Computed values

At the r2SCAN+SOC level, Ag5Pd4 [#139] (remark: doubtful) shows a near-Fermi-level density of states (DOS, window half-width ≈ 0.4 eV) of 0.503 states/eV per atom. At the PBEsol level, Mn substituting for Cr (next to 3 Al and 9 Cr) in Cr5Al8 [R3m] (1 in 10) shows a near-Fermi-level density of states (DOS, window half-width ≈ 0.4 eV) of 0.824 states/eV per atom, a spin polarization near E_F of -1.30 %, a total magnetization of the cell of 3.365 Bohr magnetons and a maximum local spin moment of 0.760 Bohr magnetons. At the LDA level, a sheet of Hf2NbTe6 [#12] (2 monolayers) shows a near-Fermi-level density of states (DOS, window half-width ≈ 0.2 eV) of 0.519 states/eV per atom. According to optPBE-vdW, Ag4AlMg3 [#166] has a near-Fermi-level density of states (DOS, window half-width ≈ 0.4 eV) of 0.267 states/eV per atom. According to HSE06, Al2As3Ga(100) surface [#36] (t_film = 12.0 Å) has a ⟨d_NN⟩ of 2.435 Å, a slab thickness d between the centres of the outermost atoms of 10.44 Å and a minimum distance between any two atoms of 2.400 Å. According to r2SCAN+D3(BJ), an Y_Th center in cubic Laves phase Os2Th (25% Y doping) has a near-Fermi-level density of states (DOS, window half-width ≈ 0.4 eV) of 0.847 states/eV per atom. At the PBEsol+DMFT level, Co3GaTi2(10-10) surface [#164] (t_film = 3.5 Å) shows a maximum PM-phase persistent d-shell moment of 0.618 Bohr magnetons, a max. d-shell μ_inst of 1.627 Bohr magnetons and a ratio of the quasiparticle effective mass to the band mass of 1.603. According to r2SCAN, ordered Sn0.4Ge0.6Se0.2Te0.8(11-20) surface [#160] (t_film = 6.4 Å) has a ⟨d_NN⟩ of 2.688 Å, a slab thickness d between the centres of the outermost atoms of 4.199 Å and a minimum distance between any two atoms of 2.532 Å. According to r2SCAN+SOC, the (110) surface of La2NSeF [C2/m] (11.4 Å film) has a calculated electronic band gap of 2.33 eV. At the LDA level, Ba2IrCuO6 [I4/m] (remark: doubtful) shows a net spin moment of 0.00 μ_B/atom. According to r2SCAN+D3(BJ), a neutral S-on-Se antisite in Na2Ga2O2SSe [Pm] (32-atom cell, from the pure elements) has a formation enthalpy of -0.47 eV. According to PBEsol, a (100) film of BiLa2Rh2 (ca. 8 Å thick, in the ordered crystal's own setting) (remark: doubtful) has a ⟨d_NN⟩ of 2.655 Å. According to OFR2, rhombohedral Bi [R-3m] (remark: doubtful) has a near-Fermi-level density of states (DOS, window half-width ≈ 0.4 eV) of 0.168 states/eV per atom. At the vdW-DF-cx level, As2O8Zn3 [#2] shows an effective mass of electrons of 0.32 m_e. At the WC level, the (110) surface of Ti3AlO [Cmcm] (8.7 Å film) (remark: doubtful: it includes the strain energy of another functional's geometry) shows a surface formation energy of 2.39 J m⁻². At the SevenNet-l3i5 (machine-learned potential) level, Au2InNi(100) surface [#139] (t_film = 8.1 Å) shows a surface formation energy of 0.91 J m⁻².